Calculated properties

In2TeSe, sheet, +0.75% biaxial strain in its plane by HSEsol (remark: doubtful: the step to a band edge, which was taken from another method's bands, may not hold here) -> computed band gap Eg 1.82 eV